{"formula": "amorphous 5:1:6 indium-gallium-zinc oxide", "case": "Zn atom (bonded to 4 O at 1.90 to 2.01 Å) (the lower in coupling of 2 such), defect-free, melt-quenched sample 4", "xc": "r²SCAN", "remark": "such values missed their lab check; a learned potential made the glass; the sign means little, as η is near 1", "⁶⁷Zn quadrupolar coupling constant C_Q [MHz]": -21.0, "EFG asymmetry parameter η": 1}
{"formula": "a-InGaZnO4 (cooling rate 270 K/ps)", "case": "Zn atom (bonded to 4 O; 3.32 Å from the defect) at an O vacancy holding two H (charge +2; as one H on metal and a hydroxyl; the missing O was bonded to 1 In, 1 Ga and 2 Zn; nearest metals Ga at 1.8 Å, Zn at 2.1 Å, In at 2.3 Å, Zn at 2.5 Å and Zn at 3.3 Å)", "xc": "LAK on r2SCAN geometries", "remark": "such values missed their lab check; a learned potential made the glass", "⁶⁷Zn quadrupolar coupling constant C_Q [MHz]": 22.9}
{"formula": "amorphous In-Zn oxide (In:Zn = 1:3)", "case": "Zn atom (bonded to 3 O; to 4 O without the defect; 1.88 Å from the defect) at an O vacancy (charge 0; the missing O was bonded to 1 In and 3 Zn; nearest metals Zn at 1.7 Å, Zn at 1.9 Å, In at 2.2 Å, Zn at 2.4 Å and Zn at 3.1 Å)", "xc": "LAK on r2SCAN geometries", "remark": "such values missed their lab check; a learned potential made the glass; it may ionize in a larger cell", "⁶⁷Zn quadrupolar coupling constant C_Q [MHz]": 13.0}
{"formula": "amorphous 4:2:3 indium-gallium-zinc oxide", "case": "Zn atom (bonded to 5 O; 3.41 Å from the defect) at an O vacancy (charge +2; the missing O was bonded to 2 In and 2 Ga; nearest metals Ga at 2.3 Å, In at 2.3 Å, Ga at 2.6 Å, In at 2.6 Å and In at 3.4 Å)", "xc": "r²SCAN", "remark": "such values missed their lab check; a learned potential made the glass", "⁶⁷Zn quadrupolar coupling constant C_Q [MHz]": 16.4, "EFG asymmetry parameter η": 0.41}